| formula | system | method | remark | result |
|---|---|---|---|---|
| amorphous SiO2 | reaction Si-O + HCl → Si-Cl + H-O of one molecule with one Si-O bond, at one 1.62 Å bond picked for a low transition state, with the attacked Si bonded to 4 O, and the leaving O to 2 Si at an angle of 128° to the bond, with the molecule beside it, before it reacts | r2SCAN+rVV10 | a learned potential made the glass | internuclear distance r between the attacked silicon and the leaving oxygen 1.63 Å; distance between the attacked Si and the Cl of the molecule 3.49 Å; Cl(molecule)–H(transferred) distance 1.28 Å; r(leaving O···transferred H) 2.48 Å |
| amorphous SiOC (9 at.% C, no H, modeled as Si$_{42}$C$_{10}$O$_{64}$) | reaction Si-O + HF → Si-F + H-O of one molecule with one Si-O bond, at one 1.61 Å bond picked as typical, with the attacked Si bonded to 4 O, and the leaving O to 2 Si at an angle of 122° to the bond, in the product | r2SCAN+rVV10 | the glass is a bond-switching model; the attacked bond doesn't fully break | internuclear distance r between the attacked silicon and the leaving oxygen 2.05 Å; distance between the attacked Si and the F of the molecule 1.61 Å; F(molecule)–H(transferred) distance 1.96 Å; r(leaving O···transferred H) 0.97 Å |
| boron-doped amorphous silica (4 B per 15 Si, Si$_{30}$B$_{8}$O$_{72}$ supercell) | reaction Si-O + H2O → Si-OH + H-O of one molecule with one Si-O bond, at one 1.63 Å bond picked as typical, with the attacked Si bonded to 4 O, and the leaving O to 2 Si at an angle of 140° to the bond, in the product | r2SCAN+rVV10 | the glass is a bond-switching model | internuclear distance r between the attacked silicon and the leaving oxygen 3.77 Å; distance between the attacked Si and the O of the molecule 1.61 Å; O(molecule)–H(transferred) distance 3.16 Å; r(leaving O···transferred H) 0.97 Å |
| Si$_{2}$N$_{2}$O glass | reaction Si-O + HBr → Si-Br + H-O of one molecule with one Si-O bond, at one 1.63 Å bond picked as typical, with the attacked Si bonded to 2 O and 2 N, and the leaving O to 2 Si at an angle of 135° to the bond, with the molecule beside it, before it reacts | r2SCAN+rVV10 | a learned potential made the glass | internuclear distance r between the attacked silicon and the leaving oxygen 1.65 Å; distance between the attacked Si and the Br of the molecule 2.25 Å; Br(molecule)–H(transferred) distance 1.44 Å; r(leaving O···transferred H) 2.55 Å |
| organosilicate glass (SiCOH) with one methyl group to three Si (modelled as Si30C10O55H30) | reaction Si-O + H2 → Si-H + H-O of one molecule with one Si-O bond, at one 1.6 Å bond picked as typical, with the attacked Si bonded to 4 O, and the leaving O to 2 Si at an angle of 164° to the bond, with the molecule beside it, before it reacts | r2SCAN+rVV10 | the glass is a bond-switching model | internuclear distance r between the attacked silicon and the leaving oxygen 1.60 Å; Si–H distance (attacked atom to the molecule's attacking atom) 4.08 Å; H···H distance (attacking atom of the molecule to transferred atom) 0.74 Å; r(leaving O···transferred H) 4.10 Å |
| amorphous Si$_{40}$O$_{40}$N$_{18}$C$_{10}$H$_{14}$ cell representing SiOCN with 11 at.% H | reaction Si-O + HF → Si-F + H-O of one molecule with one Si-O bond, at one 1.64 Å bond picked for a low product, with the attacked Si bonded to 3 O and 1 C, and the leaving O to 2 Si at an angle of 144° to the bond, with the molecule beside it, before it reacts | r2SCAN+rVV10 | the glass is a bond-switching model | internuclear distance r between the attacked silicon and the leaving oxygen 1.69 Å; distance between the attacked Si and the F of the molecule 2.91 Å; F(molecule)–H(transferred) distance 0.99 Å; r(leaving O···transferred H) 1.41 Å |
| organosilicate glass (SiCOH) with CH2 as a quarter of its bridges (modelled as Si32C16O48H32) | reaction Si-O + H2O → Si-OH + H-O of one molecule with one Si-O bond, at one 1.62 Å bond picked for a low product, with the attacked Si bonded to 4 O, and the leaving O to 2 Si at an angle of 162° to the bond, with the molecule beside it, before it reacts | r2SCAN+rVV10 | the glass is a bond-switching model | internuclear distance r between the attacked silicon and the leaving oxygen 1.62 Å; distance between the attacked Si and the O of the molecule 3.01 Å; O(molecule)–H(transferred) distance 0.97 Å; r(leaving O···transferred H) 2.95 Å |
| amorphous SiOₓ with x = 1.75 (modelled as Si40O70) | reaction Si-O + HF → Si-F + H-O of one molecule with one Si-O bond, at one 1.62 Å bond picked as typical, with the attacked Si bonded to 4 O, and the leaving O to 2 Si at an angle of 125° to the bond, with the molecule beside it, before it reacts | r2SCAN+rVV10 | the glass is a bond-switching model | internuclear distance r between the attacked silicon and the leaving oxygen 1.62 Å; distance between the attacked Si and the F of the molecule 3.60 Å; F(molecule)–H(transferred) distance 0.95 Å; r(leaving O···transferred H) 3.50 Å |
| amorphous SiO2 with one OH group to six Si (modelled as Si36O75H6) | reaction Si-O + H2O → Si-OH + H-O of one molecule with one Si-O bond, at one 1.62 Å bond picked as typical, with the attacked Si bonded to 4 O, and the leaving O to 2 Si at an angle of 142° to the bond, with the molecule beside it, before it reacts | r2SCAN+rVV10 | the glass is a bond-switching model | internuclear distance r between the attacked silicon and the leaving oxygen 1.62 Å; distance between the attacked Si and the O of the molecule 3.93 Å; O(molecule)–H(transferred) distance 0.97 Å; r(leaving O···transferred H) 3.71 Å |
| methylated silica glass (SiCOH) with three Si atoms for every two methyl groups (simulation cell Si$_{27}$C$_{18}$O$_{45}$H$_{54}$) | reaction Si-O + HF → Si-F + H-O of one molecule with one Si-O bond, at one 1.63 Å bond picked as typical, with the attacked Si bonded to 3 O and 1 C, and the leaving O to 2 Si at an angle of 145° to the bond, in the product | r2SCAN+rVV10 | the glass is a bond-switching model | internuclear distance r between the attacked silicon and the leaving oxygen 3.11 Å; distance between the attacked Si and the F of the molecule 1.60 Å; F(molecule)–H(transferred) distance 3.02 Å; r(leaving O···transferred H) 0.97 Å |
| Al$_{2}$SiO$_{5}$ glass | reaction Si-O + NH3 → Si-NH2 + H-O of one molecule with one Si-O bond, at one 1.66 Å bond picked as typical, with the attacked Si bonded to 4 O, and the leaving O to 1 Si and 2 Al at angles of 106° and 116° to the bond, in the product | r2SCAN+rVV10 | a learned potential made the glass; other bonds change too; the attacked bond doesn't fully break | internuclear distance r between the attacked silicon and the leaving oxygen 1.74 Å; distance between the attacked Si and the N of the molecule 1.86 Å; N(molecule)–H(transferred) distance 2.37 Å; r(leaving O···transferred H) 0.99 Å |
| amorphous SiO_x (x = 1.5) in a supercell of composition Si$_{44}$O$_{66}$ | reaction Si-O + H2O → Si-OH + H-O of one molecule with one Si-O bond, at one 1.65 Å bond picked for a low transition state, with the attacked Si bonded to 3 O and 1 Si, and the leaving O to 2 Si at an angle of 121° to the bond, in the product | r2SCAN+rVV10 | the glass is a bond-switching model | internuclear distance r between the attacked silicon and the leaving oxygen 3.58 Å; distance between the attacked Si and the O of the molecule 1.64 Å; O(molecule)–H(transferred) distance 1.70 Å; r(leaving O···transferred H) 0.98 Å |